DFT (r2SCAN) predicts that the (110) surface of Y5Au2 (C2/c) has a work function of 3.01 eV.

DFT (r2SCAN) gives the Mn₅O₈(001) surface (C2/m, #12) (remark: may be polar) a surface energy σ of 1.12 J/m^2.